Task: estimate the PET-OMat-S (machine-learned potential) result for MgSnC2N4 (R-3m).
Answer: formation energy per atom -0.23 eV per atom

Q: What does DFT-r2SCAN give for Ti3GeN2 (P63/mmc) ((11-20)-plane biaxial strain: -1.5%)?
A: The lattice parameter along the a axis is 2.979 Å, the c is 17.61 Å, the D_calc is 5.918 g/cm^3, the average distance from each atom to its closest neighbor is 2.176 Å, the shortest center-to-vertex distance in the Ge coordination polyhedron is 2.660 Å and the longest Ge bond length in the first coordination shell is 3.037 Å.